Computed values

B2GP-PLYP-D3(BJ)//ωB97X-D3(BJ) predicts that the gas-phase ion-pair process e⁻ + V(SH)$_{2}$ → V(SH)⁺ + SH⁻ + e⁻ (remark: not checked against measurements) has a thermodynamic threshold energy at 0 K of 8.24 eV.

ωB97M-V/SMD//B3LYP-D4 gives the aqueous cleavage of the Si-N bond of Si(NH2)2F-NHSiH3 (a cluster model of silicon nitride) by H2O2 (keeping its O-O bond) (3 further explicit waters, etchant at 1 mol/L, associative path) (remark: this method missed its lab check; the change with temperature is unreliable; probably overstates the barrier, as another protonated group would leave first; ωB97M-V's Si-N barriers are far below those from measured etch rates) a Gibbs free energy of activation ΔG‡ at 80 °C for the greatest climb from the reactants or any previously reached minimum of 64.2 kJ mol⁻¹ and a log10 of the reaction rate per bond in 1/s from the Eyring equation at 80 °C with 1 M etchant of 3.4.

PBEsol ΔSCF on r²SCAN+rVV10 geometries predicts that an F atom (in CF2; bonded to C; one of 2 alike) of reacted CF3 (split into CF2 (on Ni) and F (on Al)) on bare NiAl(110) (coverage 1.08 per nm²) (remark: not checked against measurements; other products may be lower) has a F 1s binding energy shift relative to F bonded to H in gas-phase HF (work function of the adsorbate-free surface added) of -2.58 eV.

r²SCAN on r²SCAN+rVV10 geometries gives the reaction Si-C + HBr → Si-Br + H-C of one molecule with one Si-C bond in amorphous SiBCN with 8 at.% H (Si$_{28}$B$_{24}$N$_{54}$C$_{8}$H$_{10}$ model) (at the bond with the lowest transition state found) (remark: barely checked against measurements; the glass is a bond-switching model; this glass's gap and easiest reactions may be those of defects; probably about 0.2 eV too low, to judge by coupled cluster on molecules; the molecule may have easier ways to react) an activation energy E$_{a}$ from the lowest-energy pre-reaction state at the bond of 1.59 eV.

r²SCAN gives the bcc Mo Σ19 (116)[1$\bar{1}$0] symmetric tilt grain boundary containing O (one solute atom per 0.61 nm²) (remark: only its sign was checked against measurements) a solute-induced change in the work of separation per solute atom in the Rice-Wang model, lowest-energy site on either fracture surface (negative = embrittling) of -1.51 eV and a change in work of separation per unit area (solute at its most stable site on either fracture surface) of -0.40 J/m^2.

r²SCAN-D4//ωB97X-D3(BJ) gives the gas-phase dissociation Sn(NCO)4 → Sn(NCO)3 + NCO (remark: not checked against measurements) a bond dissociation energy D_0 of 3.30 eV.

DD-r²SCAN gives Os on Zr's site in monoclinic ZrO2 (P21/c) (net spin 1 μB at charge -3 and 0 μB at charge -4, in a metastable form at charge -4) (remark: one charge is never the lowest (negative U); it has rearranged away from the named sites; such values missed their lab check) a Franck–Condon relaxation energy in charge state -3 after a vertical transition from charge state -4 of 0.82 eV, a Huang–Rhys factor on the q = -3 potential energy surface, starting from the q = -4 structure of 17, an energy of the effective phonon mode at charge -3, 1D configuration coordinate for the -3/-4 transition of 39 meV, a Franck–Condon relaxation energy in charge state -4 after a vertical transition from charge state -3 of 0.75 eV, a Huang–Rhys factor on the q = -4 potential energy surface, starting from the q = -3 structure of 16 and an energy of the effective phonon mode at charge -4, 1D configuration coordinate for the -3/-4 transition of 38 meV.

HSE06-D3//r²SCAN+rVV10 gives MoO$_{2}$Cl$_{2}$ on Si(100)-(2×1) where every dimer carries one NH$_{2}$ on one atom and one H on the other, the NH$_{2}$ always on the same side of the row (coverage 0.85 per nm², reacted: split into MoOCl2 (on N) and O (on Si), 1 Mo-O bond opened) (remark: not checked against measurements; other products may be lower) an adsorption energy of the reacted state relative to the gas-phase molecule (negative if exothermic) of -2.93 eV.

HSE06 on r²SCAN geometries gives a Zn atom (bonded to 5 O; to 4 O without the defect; 3.97 Å from the defect) at an O vacancy holding one H (charge +1; as H on metal; the missing O was bonded to 1 In, 1 Ga and 2 Zn; nearest metals Zn at 1.7 Å, Zn at 1.8 Å, Ga at 2.1 Å, In at 3.0 Å and Zn at 3.2 Å) in amorphous InGaZnO$_{4}$ generated with a cooling rate of 3 K/ps (remark: such values missed their lab check; a learned potential made the glass; includes a lasting rearrangement of the glass) a ⁶⁷Zn quadrupolar coupling constant C_Q of -24.4 MHz.

PBEsol on HSE06 geometries gives a P dopant on an O site (P$_\text{O}$) in monoclinic hafnium oxide (P2$_{1}$/c, monoclinic) (charge 0, spin 1/2, on the O site with 3 Hf at a mean 2.08 Å, about C1 symmetry, nucleus: O with 3 Hf at 2.06 to 2.17 Å, 2.59 Å from the atom with the most spin) (remark: this charge is never the stable one) an isotropic hyperfine interaction with the oxygen-17 nucleus of -11.2 MHz, a ¹⁷O dipolar hyperfine coupling T (A∥ = a$_{iso}$ + 2T) of -6.30 MHz and an atomic spin population (Voronoi partitioning) of 0.041 electrons.

GGA-PBEsol gives Nb$_{7}$BaO$_{9}$ (P4/mmm, tetragonal) (r2SCAN structure) a specific Sharvin conductance, (001) plane of 0.169 ×10¹⁵ S/m², a specific Sharvin conductance, (100) plane of 0.397 ×10¹⁵ S/m², a specific Sharvin conductance, (110) plane of 0.376 ×10¹⁵ S/m², a specific Sharvin conductance, (101) plane of 0.379 ×10¹⁵ S/m² and a specific Sharvin conductance, (111) plane of 0.372 ×10¹⁵ S/m².

ωB97M-V/SMD//B3LYP-D4 gives the third transition state in the aqueous cleavage of the Si-Ge bond of Si(GeH3)(OH)2-GeH3 (a cluster model of SiGe) by H3PO4 (3 further explicit waters, etchant at 1 mol/L, associative path; at this point: H transfer) a central Si atomic charge (IAO) of 1.55 e and a charge of the departing Ge atom in the intrinsic atomic orbital basis of -0.13 e.

DFT-LDA predicts that polar orthorhombic (Pca21) HfO2 with Mg on 3.12% of the cation sites and compensating vacancies on 1.56% of the O sites ((001) film at +3% biaxial strain, one quasi-random Hf31MgO63 cell, uniform polarization reversal with the polar and spacer layers swapping roles) (remark: not checked against measurements) has an energy barrier to polarisation reversal, ΔE$_{b}$ of 14.2 meV per formula unit, a relative energy of the reversed state (initial state = 0, dopants not redistributed) of 10.7 meV per formula unit and a ½ΔP on switching, c-axis component of 44.1 μC cm⁻².

harmonic transition-state theory on RPBE//rev-vdW-DF2 gives *AlH$_{2}$Cl → *AlH$_{2}$ + *Cl on RuAl(100) (Al-terminated) a log10(k$_{1}$/s⁻¹), forward step, T = 200 °C of 6.8, a log10(k$_{1}$/s⁻¹), forward step, T = 300 °C of 7.8, a log10(k$_{1}$/s⁻¹), forward step, T = 400 °C of 8.5, a log₁₀(k_−1/s⁻¹), reverse step, per site with θ = 1 for each reacting adsorbate, T = 300 °C of 8.5 and a log10 of the fraction of gas-phase collisions with the surface that lead to reaction at 300 °C of 0.0.

ωB97X-D3(BJ) gives gaseous Rh(iPr-amd)(CO)2⁻ (doublet, anion of: dicarbonyl(N,N'-diisopropylacetamidinato)rhodium) an E$_{ZPE}$ of 7.040 eV.

RPBE predicts that a single Ru adatom on Al-substituted Cu(111) (Al in 1/4 of the top layer) (remark: not checked against measurements; functionals disagree on its spin; the added element's arrangement is assumed) has a lowest hopping diffusion barrier of 0.278 eV.

r²SCAN+rVV10 predicts that SiH$_{3}$(NiPr$_{2}$) on the bare cobalt (0001) surface (coverage 1.19 per nm², intact) (remark: this method missed its lab check; at best metastable, as a reacted form is lower in r2SCAN+rVV10) has an adsorbate binding energy E$_{b}$ (more negative = stronger binding) of -0.88 eV.

r²SCAN+rVV10 on rescaled rev-vdW-DF2 geometries gives subsurface interstitial C under the Si-terminated NbSi2(10-12) surface (1.0 C atoms/nm², most stable site 2.15 to 4.3 Å deep) (remark: the same calculation in rev-vdW-DF2 missed its lab check on pure metals) an absorption energy (C referenced to gas-phase CH$_{4}$ − 2 H$_{2}$, negative = exothermic) of 3.63 eV and an energy relative to adsorbed C of 1.66 eV.

r²SCAN+rVV10 gives In-substituted wurtzite Al$_{0.75}$Sc$_{0.25}$N (2.08% cation-site substitution) (stress-free, one quasi-random Al35Sc12InN48 cell) a density of 3.471 g/cc, an effective polar phonon frequency perpendicular to the c axis of 622 cm^-1 and an effective frequency of polar phonons polarized along c of 518 cm^-1.

RPBE//rev-vdW-DF2 gives the elementary step CH$_{3}$NHCH* → CH$_{3}$NHC* + H* at the Al/Co-terminated (110) surface of CoAl (remark: the saddle is mainly another motion than the bond's breaking) a forward activation barrier from the adsorbed reactant of 0.15 eV.

r²SCAN gives P on Si's site in Si2N2O (Cmc21) (charge +1, C1 symmetry) a P-O bond distance at the defect site of 1.562 Å and a total magnetic moment (spin contribution) of 0 Bohr magnetons.

ωB97X-D3(BJ) (ωB97X-V for some structures) predicts that the MoCl$_{4}$···SiCl(NH$_{2}$)$_{3}$ product complex formed from MoCl$_{5}$ and Si(NH$_{2}$)$_{3}$ in the gas phase (triplet; second reactant: a molecular model of a K centre, which is a threefold Si with an unpaired electron; surface modeled: silicon nitride) has a ΔS with respect to the free reactants at 298 K and 1 bar of -211.2 J/(mol K).

r²SCAN gives Pt diffusing by the vacancy mechanism in tungsten disilicide (I4/mmm, tetragonal) (on W's site, paired with a vacancy of W) (remark: not checked against measurements; an upper bound; activation energies built on it missed their lab check) an activation energy for migration within the (001) plane of 6.76 eV, an upper limit on the migration energy for diffusion in all three dimensions of 7.68 eV and an E$_{saddle}$,max (solute hops) − E$_{min}$ (solute–vacancy pair) of 3.05 eV.

DFT-LDA gives anatase TiO2 with 5 Zr for Ti in 8 formula units (one quasi-random cell, stress-free, space group P2) (remark: not checked against measurements) a computed bandgap energy of 2.8 eV.